According to HSE06 hybrid DFT, rutile SnO2 (space group P42/mnm) has an interatomic separation r(Sn-O) for the 6 O atoms closest to Sn of 2.06 Å and a radial force constant kr between Sn and each of its 6 nearest O neighbours of 7.6 eV/Å².
According to DFT (PBEsol), a substitutional Sn impurity at the Zr site in m-ZrO2 (neutral charge state) has a d(Sn–O) to the closest O atom of 2.04 Å, a spring constant for stretching between tin and the closest oxygen atom of 7.8 eV/Å², a d(Sn–O) for the 2nd closest O atom of 2.06 Å, a radial Sn–O force constant kr (2nd closest neighbouring O atom) of 6.8 eV/Å², a separation between tin and its 3rd closest neighbouring oxygen atom of 2.12 Å and a Sn–O stretching force constant for the 3rd nearest O atom of 4.7 eV/Å².